First-principles data

According to PBEsol ΔSCF on r2SCAN+rVV10 geometries, a surface Zn atom (bonded to 3 O, and to O of the adsorbate; 1.2 Å below the adsorbate-free surface's top heavy atom) beside the adsorbed product of the step O-ZnEt* + H2O → O-Zn(OH)* + C2H6 (earlier: ZnEt2 binds at O-H and loses Et as C2H6) on hydroxylated w-ZnO(0001) with a bridging OH coverage of 5.6 nm⁻² (surface concentration Γ = 0.92 nm⁻²) (remark: its lab check passed, but had no case like this; the slab has an unscreened polarization field; the slab's own field lowers the top's lines by roughly 0.2 eV against the substrate's; the product may have lower forms) has an EB(Zn 2p3/2) − EB(substrate Zn 2p3/2) of 0.09 eV. At the r2SCAN ΔSCF on r2SCAN+rVV10 geometries level, a surface Zn atom (bonded to 3 O, and to O of the adsorbate; 1.6 Å below the adsorbate-free surface's top heavy atom) beside intact adsorbed CoCp(CO)2 on clean amorphous InGaZnO4 (surface concentration Γ = 0.86 nm⁻²) (remark: its lab check passed, but had no case like this; one small patch, and a learned potential made the glass; a bond of the surface opens) shows an EB(Zn 2p3/2) − EB(substrate Zn 2p3/2) of 0.21 eV, a Zn 2p3/2 CLS in the initial-state approximation, relative to the substrate peak of 0.02 eV and a Zn 2p3/2 core-level shift from the substrate line (final-state part only) of 0.19 eV.